[r2SCAN+rVV10] Tl3Nb2Se4 in R3m: layer exfoliation energy = 37.2 meV/Å², exfoliation energy E_exf (dispersion term omitted) = 18.9 meV/Å²
[r2SCAN+rVV10] RbAgF4 in I4/mcm, #140: cell volume per atom = 17.5 Å³ per atom
[PBEsol] HfMo7N12(112) surface in Cm, #8: surface energy = 1.88 J/m²
[r2SCAN+D4] FrSiON in Cmce, #64: magnetization M = 0.00 Bohr magnetons per atom